DFT results

With r²SCAN+U, we obtain for AlVMoO7 (Pnma) a total magnetic moment per atom of 0.0 Bohr magnetons per atom.
With r²SCAN, we obtain for KYMnWO$_{6}$ (P2$_{1}$) a total magnetic moment per atom of 0.0 Bohr magnetons per atom.
Calculations on ScAlCO (R$\bar{3}$m) with r²SCAN+rVV10 yield a total magnetic moment per atom of 0.0 Bohr magnetons per atom.
Calculations on LaRu$_{5}$ (P6/mmm) with r²SCAN yield a total magnetic moment per atom of 0.8 Bohr magnetons per atom.